BeMg₃S₄ [Cm, no. 8] | DFT (PBEsol) | mean electronic relative permittivity 4.474 | long-wavelength refractive index (mean over directions) 2.115
Cu4TiTe4 [I-42m], at 2 GPa | DFT (PBEsol) (remark: doubtful) | mean electronic relative permittivity 14.06 | long-wavelength refractive index (mean over directions) 3.750
Y₂Se₂S [P-1, no. 2] | r2SCAN meta-GGA | mean electronic relative permittivity 5.996 | long-wavelength refractive index (mean over directions) 2.449
CsRbBr₂ [P-3m1, no. 164], 2/2 SL | DFT (PBEsol) | mean electronic relative permittivity 2.648 | long-wavelength refractive index (mean over directions) 1.627 | birefringence (extraordinary less ordinary index) 0.040
FrRbK₂OBr₂ [I4mm, no. 107] | DFT-LDA (remark: doubtful) | mean electronic relative permittivity 3.175 | long-wavelength refractive index (mean over directions) 1.782
Al₅Sb₃Se₃ [Pmm2, no. 25] | DFT (PBEsol) (remark: doubtful) | mean electronic relative permittivity 8.561 | mean lattice thermal conductivity at 300 K 6.693 W/(m K) | mean lattice thermal conductivity at 300 K with a single isotope of each element 6.847 W/(m K) | long-wavelength refractive index (mean over directions) 2.926
NaAg2BiBr3Cl3 [P1] | r2SCAN meta-GGA | mean electronic relative permittivity 3.951 | long-wavelength refractive index (mean over directions) 1.988
CsHO [Cmc2₁, no. 36] | DFT (PBEsol) (remark: doubtful: it relaxed to a cell whose proportions differ from the given one's by over 8%) | mean electronic relative permittivity 3.120 | long-wavelength refractive index (mean over directions) 1.766
Ti₄NiPt₃Ge₄ [P-43m, no. 215] | DFT (PBEsol) (remark: doubtful) | mean electronic relative permittivity 20.13 | long-wavelength refractive index (mean over directions) 4.487
CdAl₄As₄S [R3m, no. 160] | DFT-LDA | mean electronic relative permittivity 8.991 | long-wavelength refractive index (mean over directions) 2.998
BaSiTe₃ [P-1, no. 2] | DFT (PBEsol) (remark: doubtful) | mean electronic relative permittivity 9.835 | long-wavelength refractive index (mean over directions) 3.136
Sr₃Sc₂O₅Se [P4/mmm, no. 123] | DFT-LDA | mean electronic relative permittivity 4.894 | long-wavelength refractive index (mean over directions) 2.212 | birefringence (extraordinary less ordinary index) -0.015
SrV2PdSe8 [P-3] | r2SCAN meta-GGA (remark: doubtful) | mean electronic relative permittivity 18.08 | long-wavelength refractive index (mean over directions) 4.252
Ag₃SeF [R3, no. 146], with the lattice vectors of Ag₃SF | r2SCAN meta-GGA (remark: doubtful) | mean electronic relative permittivity 7.757 | long-wavelength refractive index (mean over directions) 2.785
BeZnS₂ [Cm, no. 8] | DFT (PBEsol) | mean electronic relative permittivity 5.769 | long-wavelength refractive index (mean over directions) 2.402
CuAlSeS [Pm] | DFT (PBEsol) | mean electronic relative permittivity 5.350 | long-wavelength refractive index (mean over directions) 2.313
BeCd3S2Se2 [R3m], +1% biaxial strain in the (10-10) plane | DFT (PBEsol) (remark: doubtful) | mean electronic relative permittivity 6.819 | long-wavelength refractive index (mean over directions) 2.611
RbCs₂P [Fm-3m, no. 225] | DFT (PBEsol) (remark: doubtful) | mean electronic relative permittivity 7.563 | long-wavelength refractive index (mean over directions) 2.750
NaLi₂O₃ [R32, no. 155] | DFT (PBEsol) | mean electronic relative permittivity 2.821 | long-wavelength refractive index (mean over directions) 1.680 | birefringence (extraordinary less ordinary index) 0.259
Ba₄RhAsBrCl [P2/m, no. 10] | r²SCAN+D3(BJ) (remark: doubtful) | mean electronic relative permittivity 6.504 | long-wavelength refractive index (mean over directions) 2.550
Mg4SSe2Te [P-4m2], +1.6% uniaxial strain along [110], other dimensions held | EV93 | mean electronic relative permittivity 4.380 | long-wavelength refractive index (mean over directions) 2.093
Ca3TaN3 [Cmcm] | SG4 (remark: doubtful) | mean electronic relative permittivity 12.31 | long-wavelength refractive index (mean over directions) 3.508
BaAgIBr₂ [C2/m, no. 12] | DFT (PBEsol) | mean electronic relative permittivity 4.218 | long-wavelength refractive index (mean over directions) 2.054
MgAl₂SeS₃ [Cm, no. 8] | r²SCAN+D3(BJ)-ATM | mean electronic relative permittivity 4.415 | long-wavelength refractive index (mean over directions) 2.101